Computed values

* KNCO (R3m): PET-OMAD-S (machine-learned potential) mean atomic volume 20 Å³/atom
* HfZrO4 (HZO) (No. 7): GW (G0W0@PBE) calculated lowest direct bandgap 5.853 eV